Calculated properties

Within HSE06 hybrid DFT, Ba2Ca2LiZn (Amm2) is found to have a density of states within about 0.2 eV of the Fermi level of 0.646 states/eV per atom. Fe4Ni3 (I4/mmm) was studied in r2SCAN meta-GGA, where its density of states within about 0.2 eV of the Fermi level equals 0.754 states/eV per atom and its largest spin moment on one atom equals 2.868 μB. AlCu$_2$Rh$_2$Ti$_3$ (#25) was studied in HSE06 hybrid DFT, where its density of states within about 0.2 eV of the Fermi level equals 0.501 states/eV per atom. Within LDA+U+SOC, NdAuAl (P-62m) (on the lattice of NdCuAl) (remark: doubtful) is found to have a density of states within about 0.2 eV of the Fermi level of 1.498 states/eV per atom. Within vdW-DF2, Ru$_5$Rh$_3$ (#10) (at 6 GPa) is found to have a density of states within about 0.2 eV of the Fermi level of 0.999 states/eV per atom. Ta$_5$V$_3$ (#123) was studied in AM05, where its density of states within about 0.2 eV of the Fermi level equals 1.611 states/eV per atom. PbSiGe2 (Pmm2) (-1.5% biaxial strain in the (001) plane) was studied in rMS-RPBEl, where its density of states within about 0.2 eV of the Fermi level equals 0.092 states/eV per atom. Within DFT-LDA, BaNi2Si (P63/mmc) is found to have a density of states within about 0.2 eV of the Fermi level of 0.768 states/eV per atom. Within BEEF-vdW, Au$_5$Li (#10) is found to have a density of states within about 0.2 eV of the Fermi level of 0.259 states/eV per atom. CsCl-type TiPt (at 16 GPa) was studied in r2SCAN meta-GGA, where its density of states within about 0.2 eV of the Fermi level equals 1.240 states/eV per atom, its mean Fermi velocity equals 4.330 10⁵ m/s, its elastic constant C11 equals 227.0 GPa, its elastic constant C12 equals 290.3 GPa and its elastic constant C44 equals 69.77 GPa. Within vdW-DF-cx, GaFe$_2$Mn$_4$Ge (#47) (remark: doubtful: the average over energy may be far from the value at the Fermi level itself, and can even change the other way) is found to have a density of states within about 0.2 eV of the Fermi level of 0.750 states/eV per atom. Within DFT (PBEsol), PdTiGe (#187) is found to have a density of states within about 0.2 eV of the Fermi level of 0.552 states/eV per atom, a mean Fermi velocity of 3.490 10⁵ m/s and an energy relative to the Pnma structure of 73.28 meV/atom. Hf$_6$Sb$_2$As (#189) was studied in r2SCAN+SOC, where its density of states within about 0.2 eV of the Fermi level equals 0.775 states/eV per atom. Within vdW-DF-cx, TiAgZn2 (Fm-3m) is found to have a density of states within about 0.2 eV of the Fermi level of 0.607 states/eV per atom, a mean Fermi velocity of 3.422 10⁵ m/s, a shear modulus (Hill average) of 49.38 GPa, a Young's modulus (Hill average) of 130.2 GPa, an elastic constant C11 of 143.7 GPa and an elastic constant C12 of 106.9 GPa. Within r2SCAN+rVV10, Pb$_3$NiSr (#107) is found to have a density of states within about 0.2 eV of the Fermi level of 0.384 states/eV per atom. Within r2SCAN+rVV10, Pd$_3$CaSi$_2$ (#191) is found to have a density of states within about 0.2 eV of the Fermi level of 0.471 states/eV per atom. PdNbTaS$_6$ (#8) was studied in rev-vdW-DF2, where its density of states within about 0.2 eV of the Fermi level equals 0.152 states/eV per atom. Within DFT (PBEsol), Cu2CrSiSe4 (I-42m) is found to have a density of states within about 0.2 eV of the Fermi level of 0.328 states/eV per atom, a spin polarisation near the Fermi level of 100 % and a largest spin moment on one atom of 3.558 μB. Cu$_2$NiLa (#160) was studied in HSE06 hybrid DFT, where its density of states within about 0.2 eV of the Fermi level equals 0.349 states/eV per atom and its mean Fermi velocity equals 4.903 10⁵ m/s. Within OFR2, ZrTiCN (#99) is found to have a density of states within about 0.2 eV of the Fermi level of 0.255 states/eV per atom. Within r2SCAN meta-GGA, Al$_2$Ag$_3$Sr (#191) (+3% uniaxial strain along [0001], other dimensions held) is found to have a density of states within about 0.2 eV of the Fermi level of 0.435 states/eV per atom and a uniaxial stress, positive in tension of 3.575 GPa. θ-dinickel silicide was studied in DFT (PBEsol), where its density of states within about 0.2 eV of the Fermi level equals 0.568 states/eV per atom. Mn$_2$FeS$_4$ (#12) was studied in HSE06 hybrid DFT (remark: doubtful: the cell isn't fully relaxed), where its density of states within about 0.2 eV of the Fermi level equals 0.296 states/eV per atom, its spin polarisation near the Fermi level equals 100 % and its largest spin moment on one atom equals 4.296 μB. Al$_3$TaTi$_2$ (#65) (-3.6% uniaxial strain along [100], other dimensions held) was studied in DFT (PBEsol), where its density of states within about 0.2 eV of the Fermi level equals 0.675 states/eV per atom, its energy relative to the unstrained cell equals 12.94 meV/atom and its uniaxial stress, positive in tension equals -6.798 GPa. Within rVV10, MoSnSSe$_3$ (#6) is found to have a density of states within about 0.2 eV of the Fermi level of 0.379 states/eV per atom, a shear modulus (Hill average) of 20.17 GPa, a Young's modulus (Hill average) of 50.98 GPa and a Poisson's ratio (Hill average) of 0.264. Cu$_2$AuS$_2$ (#139) was studied in vdW-DF, where its density of states within about 0.2 eV of the Fermi level equals 0.232 states/eV per atom. Within r2SCAN meta-GGA, Ni$_3$Co$_4$Pt (#25) (+2% biaxial strain in the (010) plane) is found to have a density of states within about 0.2 eV of the Fermi level of 1.009 states/eV per atom, a spin polarisation near the Fermi level of -72.60 % and a largest spin moment on one atom of 1.990 μB. Within optPBE-vdW, Mg$_3$AgFe$_2$ (#123) is found to have a density of states within about 0.2 eV of the Fermi level of 0.665 states/eV per atom, a spin polarisation near the Fermi level of -49.08 % and a largest spin moment on one atom of 2.355 μB. Zn$_2$AgHf (#225) was studied in PBEsol+SOC, where its density of states within about 0.2 eV of the Fermi level equals 0.465 states/eV per atom, its mean Fermi velocity equals 5.184 10⁵ m/s, its shear modulus (Hill average) equals 40.63 GPa, its Young's modulus (Hill average) equals 109.8 GPa, its elastic constant C11 equals 151.1 GPa and its elastic constant C12 equals 108.5 GPa. Within HSE06+D3(BJ), 1T-VS2 (P-3m1) is found to have a density of states within about 0.2 eV of the Fermi level of 0.447 states/eV per atom. Within r2SCAN meta-GGA, CdSn$_3$O$_4$ (#38) (on the lattice of Sn3ZnO4) is found to have a density of states within about 0.2 eV of the Fermi level of 0.030 states/eV per atom. Within DFT (PBEsol), LaZn (Pm-3m) is found to have a density of states within about 0.2 eV of the Fermi level of 1.013 states/eV per atom and a mean Fermi velocity of 4.253 10⁵ m/s.